Computed values

| compound | symmetry | system | theory | result |
|---|---|---|---|---|
| CaFe4(AsO4)2(SO4)4 | No. 1 | - | r2SCAN+rVV10 | mass per unit volume 3.44 g/cc; energy relative to the most stable decomposition products 35 meV per atom; E_coh per atom 4.76 eV per atom |
| Be2GaGeSiN5 | No. 20 | - | r²SCAN | mass per unit volume 4.63 g/cc; energy relative to the most stable decomposition products 32 meV per atom; E_coh per atom 5.26 eV per atom |
| ThGa3 | No. 194 | - | r²SCAN | bulk modulus B 94 GPa |
| Mg2SnTe4 | No. 82 | compare: mixture | RPBE against the same mixture relaxed again | RPBE reaction energy for formation from the competing phases 26 meV per atom |
| Cs6CaGe8 | No. 205 | (302) face | r²SCAN | γ_surf 0.27 J/m2 |
| Ti3W2SbAs9 | No. 12 | (001) face, slab: large | the study of adsorption in BEEF-vdW (on RPBE's structures) | BEEF-vdW error estimate for E_ads(H) 0.13 eV; σ(E_ads) of CO from the BEEF-vdW ensemble 0.13 eV; BEEF-vdW error estimate for the adsorption energy of H relative to that of CO 0.12 eV |
| CoNi3P8 | No. 148 | (02-21) face, no spin | r²SCAN | γ_surf 1.28 J/m2 |
| ordered MgTe0.5S0.5 | No. 115 | - | HSE06 | calculated direct band gap 2.60 eV; mass per unit volume 3.11 g/cc; energy relative to the most stable decomposition products 65 meV per atom |